We ran r2SCAN meta-GGA on a (010)-oriented surface of Y3Sc2InN6 in Cmmm (21.3-Å-thick slab) and found that its E_vac − E_CBM is 2.80 eV.
We ran DFT (PBEsol) on a (100)-oriented surface of Cr2As in P4/nmm (5.2-Å-thick slab) (remark: doubtful) and found that its mean nearest-neighbour distance is 2.400 angstrom, its slab thickness between the outermost nuclei is 3.767 angstrom and its shortest interatomic distance is 2.369 angstrom.